[DFT (r2SCAN)] ScNpTiO6 (space group P4_2nm): mean atomic volume = 12 Å³/atom
[DFT (r2SCAN)] ScHfCu (space group P4/nmm): mean atomic volume = 19 Å³/atom
[r2SCAN+U] FrNpF6 (space group P-1): mean atomic volume = 20 Å³/atom
[DFT (r2SCAN)] SrPd2GaSb (space group P4/nmm): mean atomic volume = 22 Å³/atom
[DFT (r2SCAN)] K2NaIrO4 (space group I-4): mean atomic volume = 17 Å³/atom
[DFT (r2SCAN)] CaMnRhP2 (space group I-4m2): mean atomic volume = 16 Å³/atom
[r2SCAN+rVV10] C16H10ClCuN5O (space group P-1): mean atomic volume = 10 Å³/atom
[r2SCAN+U] Ni2FeTaO6 (space group R3): mean atomic volume = 10 Å³/atom
[DFT (r2SCAN)] Ba4Ag2Au5 (space group P2/m): mean atomic volume = 30 Å³/atom
[DFT (r2SCAN)] TlZnRuF6 (space group Imma): mean atomic volume = 16 Å³/atom
[r2SCAN+rVV10] RbSeS2 (space group P1): mean atomic volume = 30 Å³/atom
[DFT (r2SCAN)] Rh2InGe (space group Pmmn): mean atomic volume = 17 Å³/atom
[r2SCAN+rVV10] KCuPuTe3 (space group Cmcm): mean atomic volume = 31 Å³/atom
[DFT (r2SCAN)] Pd6GaAl5 (space group Immm): mean atomic volume = 14 Å³/atom
[DFT (r2SCAN)] ScHfCu10 (space group Pmmm): mean atomic volume = 14 Å³/atom
[r2SCAN+rVV10] CaLa3Bi4 (space group Pm-3m): mean atomic volume = 36 Å³/atom
[r2SCAN+rVV10] Cs2YbCuCl6 (space group Fm-3m): mean atomic volume = 27 Å³/atom
[DFT (r2SCAN)] PtGe3P2 (space group P1): mean atomic volume = 19 Å³/atom
[DFT (r2SCAN)] Sc2CBi (space group R-3m): mean atomic volume = 19 Å³/atom
[DFT (r2SCAN)] Ag8In2Al (space group C2/m): mean atomic volume = 18 Å³/atom
[DFT (r2SCAN)] Na3UV2S6 (space group C2/m): mean atomic volume = 20 Å³/atom
[DFT (r2SCAN)] Sc3Au2In (space group P-3m1): mean atomic volume = 20 Å³/atom
[DFT (r2SCAN)] SrLuAgS3 (space group C2/m): mean atomic volume = 23 Å³/atom
[DFT (r2SCAN)] Yb2W2C3 (space group C2/m): mean atomic volume = 15 Å³/atom
[r2SCAN+rVV10] NH4AuBr3 (space group Pmc2_1): mean atomic volume = 18 Å³/atom
[DFT (r2SCAN)] Fe2Pt8Cu (space group C2/m): mean atomic volume = 15 Å³/atom
[r2SCAN+rVV10] XeF4 (space group P21/c): mean atomic volume = 16 Å³/atom
[DFT (r2SCAN)] MgPd4Te (space group Amm2): mean atomic volume = 16 Å³/atom
[DFT (r2SCAN)] Na2ZnRh2O6 (space group C2/m): mean atomic volume = 12 Å³/atom
[DFT (r2SCAN)] TiPd2In2 (space group Pmmn): mean atomic volume = 19 Å³/atom
[DFT (r2SCAN)] La2RhPdZn (space group P21/m): mean atomic volume = 23 Å³/atom
[r2SCAN+rVV10] Cs4RbK3H8 (space group R-3m): mean atomic volume = 27 Å³/atom